First-principles data

| crystal | case | theory | remark | wave number (harmonic) [cm-1] |
|---|---|---|---|---|
| bare Rh(111) | loss peak (mostly the C-H stretch of CH3 bonded to N; the higher in wavenumber of 2 such) in the infrared difference spectrum (after less before, reacting groups only, field normal to the surface, 20 cm-1 line width) of the step NMe2* + H* → HNMe2 (earlier: HNMe2 dissociates at a bond to H), 1.0 nm² cell | r²SCAN+rVV10 | such values missed their lab check in r2SCAN+rVV10; the product may have lower forms | 2997 |